DFT results

Al3In2As2Sb3 (Cm) / r²SCAN / formation energy from the elements: -0.34 eV per atom
HfTiF6 (Fm-3m) / r²SCAN / formation energy from the elements: -3.75 eV per atom
Cr5Ni (Cmmm) / r²SCAN (remark: doubtful: it includes the strain energy of another functional's geometry) / formation energy from the elements: 0.15 eV per atom
PbZnSe2 (P4/mmm) / PET-OMat-S (machine-learned potential) / formation energy from the elements: -0.33 eV per atom
In3Al2BSb6 (P3m1) / optPBE-vdW / formation energy from the elements: 0.07 eV per atom
Ti5Ir (P4/mmm) / optB88-vdW (remark: doubtful: it includes the strain energy of another functional's geometry) / formation energy from the elements: -0.32 eV per atom
TiFeRhGe (F-43m) / WC / formation energy from the elements: -0.59 eV per atom
MgHf2B6 (P6/mmm) / PET-OMat-S (machine-learned potential) / formation energy from the elements: -0.69 eV per atom
Sn3SSe2Te3 (P3m1) / LDA (remark: doubtful: it includes the strain energy of another functional's geometry) / formation energy from the elements: -0.19 eV per atom
SnHg2STe2 (P3m1) / SG4 / formation energy from the elements: -0.15 eV per atom
NiAl (Pmmn) / r²SCAN / formation energy from the elements: -0.63 eV per atom [lab value: NiAl (B2, Pm-3m): formation enthalpy = -120 kJ/mol]
HfTiP (P-62m) / GGA-PBEsol / formation energy from the elements: -1.19 eV per atom
Ba2Zn2PAsO (Cm) / LDA (remark: doubtful: it includes the strain energy of another functional's geometry) / formation energy from the elements: -1.29 eV per atom
NiAg8In5 (Amm2) / r2SCAN+rVV10 (remark: doubtful: it includes the strain energy of another functional's geometry) / formation energy from the elements: -0.01 eV per atom
Na2CdPbO4 (P2/m) / r2SCAN+rVV10 (remark: doubtful: it includes the strain energy of another functional's geometry) / formation energy from the elements: -1.53 eV per atom
Ge4SSe2Te (Pm) / LDA (remark: doubtful: it includes the strain energy of another functional's geometry) / formation energy from the elements: -0.17 eV per atom
Ti3Ir2NiAl2Si (Amm2) / r²SCAN / formation energy from the elements: -0.86 eV per atom
Pb4Mg2Se5Te (P-3m1) / HSE06 / formation energy from the elements: -0.78 eV per atom
La2Ni4InSi3 (P-4m2) / HSE06 (remark: doubtful: it includes the strain energy of another functional's geometry) / formation energy from the elements: -0.68 eV per atom
LaZnGa (P63/mmc) / HSE06 / formation energy from the elements: -0.61 eV per atom
Ni2Ru7 (Immm) / LDA (remark: doubtful: it includes the strain energy of another functional's geometry) / formation energy from the elements: 0.14 eV per atom
RbScS2 (P63/mmc) / HSE06 / formation energy from the elements: -1.93 eV per atom
AgIn8 (I4/mmm) / GGA-PBEsol / formation energy from the elements: 0.02 eV per atom
BeCaO2 (I-42d) / HSE06 / formation energy from the elements: -2.78 eV per atom
NpSn3 (Pm-3m) / optPBE-vdW / formation energy from the elements: -0.15 eV per atom
Cs2Sb2TeSe3 (P1) / WC (remark: doubtful: it includes the strain energy of another functional's geometry) / formation energy from the elements: -0.62 eV per atom
Ba3In4O9 (R32) / WC (remark: doubtful: it includes the strain energy of another functional's geometry) / formation energy from the elements: -2.12 eV per atom
NiCo2Cu2Al (Imm2) / HSE06 (remark: doubtful: it includes the strain energy of another functional's geometry) / formation energy from the elements: -0.06 eV per atom
Nb2WIrO8 (Imm2) / r²SCAN / formation energy from the elements: -2.20 eV per atom
RhNi6Cu (P4/mmm) / PET-OMat-S (machine-learned potential) / formation energy from the elements: 0.02 eV per atom
In3PAs2 (Immm) / r²SCAN / formation energy from the elements: -0.13 eV per atom
L12 TaIr3 (Pm-3m) / rev-vdW-DF2 (remark: doubtful: it includes the strain energy of another functional's geometry) / formation energy from the elements: -0.70 eV per atom